gas-phase dissociative ionization e⁻ + Si(CH2tBu)(OMe)3 → Si(OMe)3 + CH2tBu⁺ (rearranged) + 2 e⁻
functional: ωB97M-V//ωB97X-D3(BJ)
remark: not checked against measurements
Eth (thermochemical, 0 K): 10.50 eV

gas-phase reaction MnF2 → MnF + F
functional: PBE0-D3(BJ)
bond-breaking enthalpy at 298 K: 526.1 kJ/mol
ΔrS(298 K, 1 bar): 130 J/(mol K)

adsorbate-free Co(0001), surface Co atom (bonded to H and 9 Co, and to S of the adsorbate; 0.1 Å above the adsorbate-free surface's top heavy atom) beside reacted PhSH (split into C6H5S (on Co) and H (on Co)), coverage 1.19 per nm²
functional: RPBE ΔSCF on r2SCAN+rVV10 geometries
remark: its lab check passed, but had no case like this; other products may be lower; about the mean of a spin-split line
ΔEB(Co 2p3/2) relative to the substrate line: -0.11 eV

platinum dialuminide (No. 225), F interstitial, most stable site, F next to 2 Al and 1 Pt, F taken from HF with release of H2
functional: DFT-r2SCAN
remark: not checked against measurements; a lower, broken-up form of the interstitial isn't counted
E_sol (no ZPE): 1.01 eV
ZPE-corrected solution energy: 0.95 eV